dissociative electron capture by NbCl₄(NCO) in the gas phase giving NbCl₄ + NCO⁻ by r²SCAN-D4//ωB97X-D3(BJ) (remark: not checked against measurements) -> thermochemical threshold E_th(0 K) -0.04 eV
the gas-phase dissociative ionization e⁻ + BiPh3 → BiPh2 + Ph⁺ + 2 e⁻ by PBE0-D3(BJ)//ωB97X-D3(BJ) (remark: not checked against measurements) -> thermochemical threshold E_th(0 K) 10.86 eV